{"formula": "Cu diffusion along the Σ7 (321)[-111] symmetric tilt grain boundary in fcc Au", "xc": "RPBE", "remark": "the same calculation in r2SCAN missed its lab check", "segregation energy from its most stable site in bulk Au (negative if bound) [eV]": -0.06}